Simulation summary

Formula & Symmetry & Theory & Computed energy gap [eV] \\
\hline
CuAl$_{2}$Te$_{3}$I & Cm & DD-r2SCANH with spin-orbit coupling & 2.2 \\
CsNa$_{2}$BP$_{2}$ & I4/mmm & DD-RSH-CAM with spin-orbit coupling & 3.4 \\
CaAuBi & P$\bar{6}$2m & DFT-r2SCAN & 0.0 \\
TiCuIn$_{2}$ & P4/mmm & DFT-PBE & 0.0 \\